We ran r2SCAN meta-GGA on BN in the cubic F-43m structure with 6.25% of the N atoms replaced by Ge (5.3×10²¹ cm⁻³) (periodic array of neutral dopants, at the undoped r2SCAN lattice, site symmetry -43m, no spin-orbit coupling) (remark: not checked against measurements; another form is close in energy, and other methods may prefer it; its carriers are neither clearly free nor bound; the valence band edge is ill-defined) and found that its computed centroid of the majority-spin Ge p-derived in-gap level, measured from the valence band maximum is 1.45 eV, its computed bottom of the Ge p in-gap level in the majority-spin channel, referenced to the valence band maximum is 1.04 eV, its computed E_top of the majority-spin Ge p gap level − E_VBM is 1.94 eV, its in-gap Ge p-level filling (majority spin) is 99 % and its Ge site projection of the spin-majority Ge p-derived gap state is 34 %.